orthorhombic ordered Ba0.5Ca0.5TiO3 [Amm2, #38], point defect Cs_Ba, substituted fraction x = 1/4 | r2SCAN+rVV10 (remark: doubtful) | total magnetization of the cell: 0.458 Bohr magnetons | maximum site-projected spin moment: 0.033 Bohr magnetons
trigonal ordered In0.5Al0.25Ga0.25S0.25Se0.75 [P3m1, #156], point defect Ge_Al, substituted fraction x = 1/4 | PBE+D3(BJ) (remark: doubtful: the moment doesn't fit the electron count, so bands are partly filled on this k-mesh) | total magnetization of the cell: 0.556 Bohr magnetons | maximum site-projected spin moment: 0.094 Bohr magnetons
C14 TaMn2, (10-10) surface, 12.3 Å thick film | r²SCAN (remark: doubtful: it includes the strain energy of another functional's geometry) | surface energy σ: 3.4 J/m²
monoclinic ordered FeTe0.5Se1.5 [Pm, #6] | r²SCAN | conduction-band effective mass: 1.88 m_0